Calculated properties

optB86b-vdW run on SnHfSe₄ (C2/m) (remark: doubtful) finished: density of states within about 0.4 eV of the Fermi level = 0.241 states/eV per atom
DFT-r2SCAN run on BC₂N (P222₁), neutral N vacancy, biaxial ε∥ = -0.8% on (010), 64 atoms/cell finished: calculated gap between filled and empty levels = 0.976 eV
DFT-PBE run on ScTaB2 (Pmn21) (remark: doubtful: it includes the strain energy of another functional's geometry) finished: energy of formation = -0.63 eV per atom
DFT-PBEsol run on In₃AsSb₂ (I4̄m2), neutral As vacancy, 30 atoms per supercell, pure elements as reference finished: defect formation energy = 2.38 eV
r2SCAN+rVV10 run on Ni₂Ti₂GeSi(010) surface (P2₁/m), 7.3 Å slab finished: work function = 4.56 eV
DFT-PBE run on SnCuAg₂ (Pmmn) (remark: without LO-TO splitting) finished: top optical phonon = 158 cm⁻¹
revPBE run on Pb5Se2Te3 (C2/m), (010) surface, 12.6 Å film (remark: doubtful: it includes the strain energy of another functional's geometry) finished: surface energy = 0.14 J/m²
PET-OMat-S (machine-learned potential) run on antifluorite dimagnesium germanide(311) surface (Fm3̄m), 5.8 Å slab finished: surface energy = 1.01 J/m²
DFT (LDA) run on Cs2ZrI6 (Fm-3m), (111) surface, 20.0 Å film finished: ionization potential = 5.79 eV
DFT (LDA) run on Mg₂GaAlIn₂O₈ (Pm) (remark: doubtful: it includes the strain energy of another functional's geometry) finished: energy of mixing from InGaMgO4 and InAlMgO4 in the R3m structure = -0.466 meV/atom
HSE06@PBE run on cesium hexabromoselenate(IV) (Fm3̄m), (111) surface, 6.2 Å slab finished: calculated smallest direct gap = 3.158 eV
DFT-r2SCAN run on MnP-type NiSi (Pnma), Fe substituting for Ni, 1 in 16 finished: density of states within about 0.4 eV of the Fermi level = 0.273 states/eV per atom